First-principles data

According to DFT-r2SCAN, Mg4Hg2STe5 (P3m1) has a mean density of states in a window of roughly ±0.4 eV centred on E_F of 0.254 states/eV per atom. According to DFT (LDA), In5H9 (I4mm) has a mean density of states in a window of roughly ±0.4 eV centred on E_F of 0.211 states/eV per atom.